We ran r²SCAN on arsenopyrite-type FeAsTe and found that its bulk modulus is 118 GPa. We ran r²SCAN+rVV10 with HSE06 band edges on a MgBr2/ZrSeS van der Waals heterostructure and found that its electron barrier from the lower sheet into the upper is 2.75 eV. We ran r²SCAN+rVV10 on the rhombohedral LiRhO2 (10-14)/cubic MgS (100) interface, lattice match 2 and found that its work of separation is 1.11 J/m², its shortest distance across is 2.07 Å and its interface dipole is -0.383 eV. When I4/mmm In(110) on C2/m HgCdO2(100) is calculated with r²SCAN+rVV10 (remark: this method failed a lab check: work of separation), the work of separation is 0.917 J/m². When the orthorhombic LaLuO3 (100)/cubic Ge (110) interface is calculated with r²SCAN+rVV10, the work of separation is 1.41 J/m², the shortest distance across is 1.88 Å and the interface dipole is -1.57 eV. When the hexagonal NbSe2 (0001)/monoclinic ZnV2O6 (001) interface, lattice match 3 is calculated with r²SCAN+rVV10 (remark: this method failed a lab check: work of separation), the work of separation is 0.272 J/m². When the orthorhombic Gd3NbO7 (010)/triclinic HfZrO4 (001) [baddeleyite (001)] interface, lattice match 2 is calculated with r²SCAN+rVV10, the work of separation is 1.93 J/m², the shortest distance across is 2.06 Å and the interface dipole is -0.0627 eV. We ran r²SCAN+rVV10 on the cubic CaSe (100)/cubic Ge (100) interface, lattice match 4 and found that its work of separation is 0.602 J/m², its shortest distance across is 2.61 Å and its interface dipole is -1.31 eV.